DFT results

Within r2SCAN, tetragonal Pd-Pt-Ag compound Pd12PtAg3 (P4/mmm) is found to have a site moments (Pt) of 0.49 μB.